Simulation summary

r²SCAN run on L12 TiIr3 finished: lattice constant a = 3.851 Å; vs measured: a = 3.85 Å (AuCu3 type)
LDA run on Ag2HgSI2 [Cmc2_1, No. 36], (1 0 0) face, 13.6 Å slab (remark: doubtful: it includes the strain energy of another functional's geometry) finished: surface energy = 0.2 J/m2
PET-OMat-S (machine-learned potential) run on Ti2Si [P31m, No. 157], neutral interstitial H, Si-rich limit, 27-atom supercell finished: defect formation energy = -0.4 eV
PBEsol+D3 run on Cu3AgZn2Sn2S8 [P1, No. 1] (remark: doubtful: it includes the strain energy of another functional's geometry) finished: energy of formation = -0.4 eV/atom